Calculated properties

otherwise adsorbate-free AlN(10-10) surface, reaction In(CH3)3(g) + NH2* → NH(In(CH3)2)* + CH4(g) (exchange with a surface group; the two bonds swap partners) at a surface Al atom, H on an adjacent N, 1.23 nm² surface cell by HSE06-D3(BJ)//r2SCAN+rVV10 (remark: not checked against measurements; the reference surface relaxed to a lower form; the surface rearranged as it relaxed) -> adsorption energy before reaction (negative if bound) -2.63 eV